Compound & Case & Functional & Remark & Result \\
\hline
surface reaction WCl2(ads) + H(ads) → WCl(ads) + HCl(ads) on W(110) & - & RPBE//rev-vdW-DF2 & only an estimate, as no saddle converged & ETS − EIS, with the reactants adsorbed separately as the initial state 2.44 eV \\
interstitial H near the interface of SiO2 on the polar faces of 4H-SiC & 4.6 Å into the 4H-SiC from interface 1, the Si face, (0001), of 4H-SiC against SiO2, bonded to 1 C + 1 Si at charge +1, bonded to 3 Si at charge -1 & HSE06 hybrid DFT & one site in one model & M_tot (spin) for charge state +1 0.00 μB; distance from the H atom to its nearest bonded neighbor, C, in the +1 charge state 1.108 Å; IAO charge of the H atom, charge state +1 0.13 e \\